Simulation summary

Formula	Functional	Remark	Result
SnS (100) on a Bi2Se3 (0001) substrate	r2SCAN+rVV10	-	work of separation (WoS) 0.295 J/m2; smallest cross-interface atomic separation 3.32 Å; interface dipole -0.115 eV
I4/m CsAgO(101) on F-43m InSb(110)	r2SCAN+rVV10	-	work of separation (WoS) 0.465 J/m2; smallest cross-interface atomic separation 2.09 Å; interface dipole -2.04 eV
P-6m2 LiPd(10-10) on Pm-3m KMgH3(110)	r2SCAN+rVV10	this method failed a lab check: work of separation	work of separation (WoS) 1.98 J/m2
TiO2 (100) (P42/mnm) on a ZrSiO4 (110) substrate, lattice match 2	r2SCAN+rVV10	-	work of separation (WoS) 1.96 J/m2; smallest cross-interface atomic separation 1.94 Å; interface dipole -0.118 eV
TaNi3 (001) on a WC (11-20) substrate	r2SCAN+rVV10	-	work of separation (WoS) 4.78 J/m2; smallest cross-interface atomic separation 2.12 Å; ΔΦ (TaNi3 relative to WC) 0.136 eV
PdCoO2 (01-12) on a NiS (11-20) substrate	r2SCAN+rVV10	-	work of separation (WoS) 1.27 J/m2; smallest cross-interface atomic separation 1.96 Å; ΔΦ (PdCoO2 relative to NiS) -0.428 eV
rhombohedral MoS2 (0001) on a Te2O5 (001) substrate	r2SCAN+rVV10	-	work of separation (WoS) 0.238 J/m2; smallest cross-interface atomic separation 3.13 Å; interface dipole -0.0682 eV
BaSb2O6 (11-20) on an AlInAs2 (001) [zincblende (100)] substrate	r2SCAN+rVV10	-	work of separation (WoS) 0.771 J/m2; smallest cross-interface atomic separation 2.13 Å; interface dipole 0.0840 eV
Sr2ZnN2 (110) on a ZnO (10-10) substrate, lattice match 2	r2SCAN+rVV10	-	work of separation (WoS) 1.39 J/m2; smallest cross-interface atomic separation 2.16 Å; interface dipole -2.31 eV
Sr2Sn (001) on a Sr2Si (001) substrate	r2SCAN+rVV10	-	work of separation (WoS) 1.41 J/m2; smallest cross-interface atomic separation 3.20 Å; interface dipole 0.300 eV
AgAlS2 (101) on a GaAs (100) substrate, lattice match 2	r2SCAN+rVV10	-	work of separation (WoS) 0.891 J/m2; smallest cross-interface atomic separation 2.24 Å; interface dipole 0.625 eV
NbSb2 (10-1) on a ScNi2 (100) substrate	r2SCAN+rVV10	-	work of separation (WoS) 2.75 J/m2; smallest cross-interface atomic separation 2.47 Å; ΔΦ (NbSb2 relative to ScNi2) 0.933 eV
Fd-3m ZnAl2S4(100) on R-3m NaScO2(10-14)	r2SCAN+rVV10	-	work of separation (WoS) 0.551 J/m2; smallest cross-interface atomic separation 1.80 Å; interface dipole 2.62 eV
BaMgF4 (010) on a BaZrO3 (110) substrate	r2SCAN+rVV10	-	work of separation (WoS) 0.951 J/m2; smallest cross-interface atomic separation 2.56 Å; interface dipole 0.286 eV
ZrN (100) on a Rb2SnCl6 (100) substrate	r2SCAN+rVV10	this method failed a lab check: work of separation	work of separation (WoS) 0.402 J/m2
Sr2PdO3 (001) on a SrTiO3 (110) substrate	r2SCAN+rVV10	-	work of separation (WoS) 0.713 J/m2; smallest cross-interface atomic separation 2.42 Å; interface dipole -1.37 eV
HfSiO4 (110) on an YTaO4 (010) substrate	r2SCAN+rVV10	-	work of separation (WoS) 1.28 J/m2; smallest cross-interface atomic separation 2.04 Å; interface dipole 0.332 eV
PrMg (110) on a Dy2O3 (110) substrate	r2SCAN+rVV10	this method failed a lab check: work of separation	work of separation (WoS) 1.87 J/m2
AlSb (110) on an AuI (001) substrate, lattice match 2	r2SCAN+rVV10	-	work of separation (WoS) 0.201 J/m2; smallest cross-interface atomic separation 3.85 Å; interface dipole 0.215 eV
TiW (100) [bcc (100)] on a 6H SiC (10-10) substrate	r2SCAN+rVV10	this method failed a lab check: work of separation	work of separation (WoS) 4.63 J/m2
MgB4 (100) on a Ge2Sb2Te5 (0001) substrate	r2SCAN+rVV10	-	work of separation (WoS) 0.530 J/m2; smallest cross-interface atomic separation 2.60 Å; interface dipole -0.329 eV
Mg (10-11) on a CaPtO3 (011) substrate	r2SCAN+rVV10	this method failed a lab check: work of separation	work of separation (WoS) 3.50 J/m2
P6/mmm YSi2(10-10) on F-43m BeSe(110)	r2SCAN+rVV10	this method failed a lab check: work of separation	work of separation (WoS) 0.374 J/m2
Fd-3m YPt2(110) on Fm-3m TiC(100)	r2SCAN+rVV10	-	work of separation (WoS) 2.60 J/m2; smallest cross-interface atomic separation 2.05 Å; ΔΦ (YPt2 relative to TiC) -0.219 eV